Simulation summary

| Crystal | Space group | System | lab value | Functional | Result |
|---|---|---|---|---|---|
| chalcopyrite ZnSiSb2 | - | without spin polarization | - | r2SCAN+rVV10 | theoretical least direct gap 1.02 eV |
| Mn3AgAsTe2 | P4/nmm | - | - | HSE | theoretical least direct gap 1.76 eV; theoretical band gap with spin-orbit coupling 1.44 eV |
| LiInSe2 | Pmc21 | - | LiInSe2 (orthorhombic, Pna21): band gap 2.86 eV (direct) | HSE | theoretical least direct gap 2.30 eV |
| Na2TiO2S | Cmcm | - | - | HSE | theoretical least direct gap 3.64 eV |